{"formula": "isolated W adatom on Al(111) with 25% Pt in the top layer", "xc": "RPBE", "remark": "not checked against measurements; the search for paths was incomplete; a lower site may have been missed; the adatom is metastable, as it's lower once it enters or rearranges the surface; it may sink or react before it hops; a saddle lies slightly off the traced path; the added element's arrangement is assumed", "E_exch, barrier for swapping with a top-layer atom [eV]": 0.015}